First-principles data

Within rVV10, Reuss's bound, as under hydrostatic pressure, orthorhombic PbFeO<sub>4</sub>B (space group Pnma) is found to have a bulk modulus of 75 GPa.